DFT results

HISS run on hexagonal lanthana, C atom occupying a La lattice site (C(La)), net spin 1 μB at charge 0 and 0 μB at charge -1, in a metastable form at charge 0 (remark: it has rearranged away from the named sites; one charge is never the lowest (negative U); one vibration describes it poorly; the host also self-traps holes; such barriers missed their lab check, and real ones can be far lower) finished: hole capture barrier Eb (classical, CCD, initial charge state q = -1) = 0.27 eV, Marcus hole-capture barrier, q = -1 = 0.15 eV